Computed values

Formula & Space group & Functional & Result \\
\hline
W$_{3}$MoC$_{2}$Si$_{2}$ & P3m1, trigonal & MS0 & formation energy per atom 0.23 eV/atom \\
Hf$_{2}$Ti$_{3}$VIn$_{2}$C$_{2}$ & Fmmm, orthorhombic & DFT-PBEsol & DOS within ~0.4 eV of E$_{F}$ 0.767 states/eV per atom; modulus of rigidity (Hill average) 85.48 GPa; VRH Young's modulus 218.1 GPa; largest normal-mode wavenumber at the simulation cell's Brillouin-zone center 657.3 cm^-1; ν$_{VRH}$ 0.276; polycrystalline longitudinal elastic wave velocity v$_{l}$ 5.664 km s⁻¹ \\